DFT results

Calculations on the (100) surface of AgSrSF (No. 129) (thickness t = 6.1 Å) with PBEsol yield a CBM depth below vacuum of 3.05 eV.
With HSE06@PBE, we obtain for the (110) surface of cubic diamond (C) (H-terminated 5.0 Å slab) a CBM depth below vacuum of 0.93 eV.
With PBE, we obtain for the (11-20) surface of AlN (thickness t = 7.8 Å) a CBM depth below vacuum of 2.79 eV. As measured, AlN (wurtzite, P63mc) has an electron affinity of 1.9 eV (298 K).
With PBEsol, we obtain for the (010) surface of Ta2O5 (No. 59) (thickness t = 13.0 Å) a CBM depth below vacuum of 4.75 eV. In experiments on Ta2O5 (phase not stated), the electron affinity is 3.3 eV.
Calculations on the (11-20) surface of AlIn2As2Sb (No. 156) (thickness t = 4.3 Å) with PBEsol yield a CBM depth below vacuum of 3.69 eV.
Calculations on a nanosheet of HfSSe with WC yield a CBM depth below vacuum of 5.24 eV.
With PBEsol, we obtain for the (001) surface of wolframite-type TaScO4 (No. 13) (thickness t = 7.7 Å) a CBM depth below vacuum of 3.54 eV.
Calculations on a nanosheet of SnZrS4 (No. 10) (2-layer slab) with optB86b-vdW yield a CBM depth below vacuum of 6.50 eV.
With LDA, we obtain for the (100) surface of Si2CN4 (No. 41) (thickness t = 11.0 Å) a CBM depth below vacuum of 3.25 eV.
Calculations on the (10-11) surface of ilmenite NaSbO3 (thickness t = 4.5 Å) with PBE0@PBE yield a CBM depth below vacuum of 3.36 eV.
With PBE0@PBE, we obtain for the (11-20) surface of NbNaO3 (No. 161) (thickness t = 5.5 Å) a CBM depth below vacuum of 1.43 eV.
With PBE+D3(BJ), we obtain for the (100) surface of BeLiP (No. 129) (thickness t = 3.6 Å) a CBM depth below vacuum of 2.26 eV.
Calculations on a sheet of NiPO3 (C2/m) (1 layer) with rev-vdW-DF2 (remark: not the ground state) yield a CBM depth below vacuum of 6.59 eV.
Calculations on a sheet of Sn2PbGeSe4 with LDA (remark: doubtful) yield a CBM depth below vacuum of 3.56 eV.
With LDA, we obtain for a nanosheet of W3S5Se (No. 8) (2-layer slab) (remark: doubtful) a CBM depth below vacuum of 3.90 eV.
Calculations on the (010) surface of B4N3P (No. 8) (thickness t = 3.9 Å) with PBEsol yield a CBM depth below vacuum of 4.97 eV.